1. HfZrCN (space group No. 160), neutral missing Hf atom (v_Hf), periodic cell with 28 atoms: DFT-PBE density of states within about 0.4 eV of the Fermi level 0.168 states/eV per atom
2. NbMoS2Se2 (space group No. 156), ε_biaxial = -0.8%, strain plane (0001): PBE+D3(BJ) lattice constant a 3.260 Å, lattice constant c 12.35 Å